Simulation summary

thermal ALD of Rh on Rh(111) from Rh(C2H4)2Cp, then (CH3)3CNH2, doses: 10 Pa for 2 s then 100 Pa for 10 s, with 5 s purges by a mean-field microkinetic model on rev-vdW-DF2 (worse than guessing on published processes) (remark: this model missed its lab check; the model has no sink for the precursor's carbon, so any that stays limits growth; no growth of Rh, with solid C favoured; that may be false, as this functional puts deposition too far uphill) → net Rh gain per ALD cycle at a substrate temperature of 100 °C 0.00 atoms/nm², net Rh gain per ALD cycle at a substrate temperature of 200 °C 0.00 atoms/nm², net Rh gain per ALD cycle at a substrate temperature of 300 °C 0.00 atoms/nm², net Rh gain per ALD cycle at a substrate temperature of 400 °C 0.00 atoms/nm²
thermal ALD of RhSi on Si-terminated MnP-type RhSi(011) (axes b < a < c) from Rh(CH2CHCH2)(CO)2, then SiH3CH3, doses: 10 Pa for 2 s then 100 Pa for 10 s, with 5 s purges by a mean-field microkinetic model on r2SCAN+rVV10//rev-vdW-DF2 (worse than guessing on published processes) (remark: this model missed its lab check; growth from the precursor alone may be false; the model has no sink for the precursor's carbon, so any that stays limits growth; no growth of RhSi, with solid C favoured; that may be false, as this functional puts deposition too far uphill) → net Rh gain per ALD cycle at a substrate temperature of 100 °C 0.00 atoms/nm², net Si gain per ALD cycle at a substrate temperature of 100 °C 0.00 atoms/nm²